First-principles data

ordered Sr0.5Ca0.5YS2 (space group P2/m, no. 10); DFT-r2SCAN; interband ε2 (3 eV) 0.61; interband ε2 (5 eV) 3.2
LaPdSb (space group P63/mmc); r2SCAN+rVV10; bulk modulus 89 GPa
NaBaCrH6 (space group F-43m, no. 216); DFT-r2SCAN; electron effective mass 1.70 m_e
AgBi6O4(AsO4)4 (space group P-1, no. 2); DFT-r2SCAN; elastic constant (C24) 1.5 GPa; elastic constant (C25) 1.3 GPa; elastic constant (C26) 0.6 GPa; elastic constant (C34) 5.5 GPa; elastic constant (C35) -0.6 GPa; elastic constant (C36) 5.9 GPa
MgCuAs (space group P63mc); DFT-HSE06; calculated least direct gap 0.32 eV; calculated band gap with spin-orbit coupling 0.23 eV; calculated least direct gap with spin-orbit coupling 0.25 eV
RbCeZnS3 (space group Cmcm, no. 63); DFT-HSE06; calculated least direct gap 3.30 eV
Na2BeSe2 (space group Ibam, no. 72); DFT-r2SCAN; field gradient Vzz (Na) -0.54 ×10²¹ V/m²; field gradient's asymmetry (Na) 0.56; quadrupole coupling size (Na) 1.35 MHz; highest NQR line (Na) 0.708 MHz; field gradient Vzz (Be) -0.015 ×10²¹ V/m²; field gradient's asymmetry (Be) 0.74
C9H12BIO5 (space group P-1, no. 2); r2SCAN + spin-orbit coupling; r2SCAN gap with the coupling 3.54 eV
RbCl3 (space group Pnma, no. 62); r2SCAN+rVV10; elastic constant (C44) 3.8 GPa; elastic constant (C55) 8.3 GPa; elastic constant (C66) 6.4 GPa
C12H12N2O16Yb2 (space group P-1, no. 2); r2SCAN+rVV10; hydrostatic bulk modulus 27.7 GPa
YCuO3 (space group Pnma, no. 62); DFT-r2SCAN; electron density of states mass 2.6 m_e; effective density of conduction states at 300 K 1e+20 per cm³; distance to the next conduction band 0.14 eV; hole mass 3.2 m_e; hole density of states mass 5.5 m_e; effective density of valence states at 300 K 3.3e+20 per cm³
Ti2TaSn (space group Cmcm, no. 63); DFT-r2SCAN; field gradient Vzz (Ti) 3.75 ×10²¹ V/m²; field gradient's asymmetry (Ti) 0.86; quadrupole coupling size (Ti) 22.4 MHz; highest NQR line (Ti) 4.42 MHz; field gradient Vzz (Ta) 13.0 ×10²¹ V/m²; field gradient's asymmetry (Ta) 0.03
Ta2Nb5Co6 (space group R-3m, no. 166); DFT-r2SCAN (remark: With all its spins parallel, the crystal lies 9.4 meV per spin above this order in r2SCAN, which is far less than in the model. So its spins don't follow the model, and none of these values can be relied on); mean spins with what they induce (Co) 0.88 μB
V5Mo2Al2 (space group P-1, no. 2); DFT-r2SCAN; states at the Fermi level per eV per atom of its element (V 3d) 1.04; states at the Fermi level per eV per atom of its element (Mo 4d) 0.47; states at the Fermi level per eV per atom of its element (Al 3p) 0.19
Sr3PdZn3 (space group C2/m, no. 12); DFT-r2SCAN; states at the Fermi level 0.61 per eV per atom
ThPu2N4 (space group Cmcm, no. 63); DFT-r2SCAN; states at the Fermi level 0.13 per eV per atom
LaPd9Cu3 (space group C2/m, no. 12); DFT-r2SCAN; reflectance (450 nm) 53 %; reflectance (550 nm) 54 %; reflectance (633 nm) 56 %; reflectance (650 nm) 57 %
lutetium tungstate (space group Pbcn, no. 60); DFT-r2SCAN; energy above hull 0.0 meV/atom; cohesive energy 6.75 eV/atom; density 5.29 g/cm³; formation energy with spin-orbit coupling -2.820 eV/atom
RbTlRhF6 (space group P312); DFT-r2SCAN; sizes of spin moments (with spin-orbit coupling, Rh) 0.36 μB
CsRbS (space group P4/nmm, no. 129); DFT-HSE06; calculated band gap 2.95 eV
HfNiCuAl (space group F-43m, no. 216); DFT-r2SCAN; nearest neighbours (Hf–Cu) 2.64 Å; nearest neighbours (Hf–Ni) 2.64 Å; nearest neighbours (Ni–Al) 2.64 Å
Mg4PdGa3 (space group P4/mmm); DFT-r2SCAN; plasma frequency 7.45 eV; rms Fermi velocity 10.6 ×10⁵ m/s; resistivity times mean free path 10.0 ×10⁻¹⁶ Ω m²; lowest plasma frequency 7.39 eV; highest plasma frequency 7.48 eV; resistivity times mean free path along best axis 9.86 ×10⁻¹⁶ Ω m²
MgAgZn (space group Immm, no. 71); DFT-r2SCAN; states at the Fermi level 0.28 per eV per atom
Ti7SiN8 (space group Fm-3m, no. 225); DFT-r2SCAN; bulk modulus 290 GPa